Q: What does r2SCAN+rVV10 give for a Sn atom (in Cl3H2HfO3Sn; bonded to 3 O, and to 2 O of the surface) of the adsorbed product of the step Sn-O-H* + HfCl4 → Sn-O-HfCl3* + HCl (earlier: SnCl4 binds at O-H and loses Cl as HCl, then H2O replaces the grafted group's Cl with OH, releasing HCl (three times)) on α-cristobalite SiO₂ (101) with silanol number α_OH = 4.9 nm⁻² (single silanols) (surface concentration Γ = 0.61 nm⁻²) (remark: the product may have lower forms)?
A: The min. Sn-O bond distance is 1.95 Å, the longest Sn–O bond length is 2.08 Å, the shortest Sn–O_surf bond distance is 1.93 Å, the longest adsorbate–surface Sn–O bond is 2.26 Å and the z coordinate relative to the highest non-hydrogen atom of the slab without adsorbate is 1.0 Å.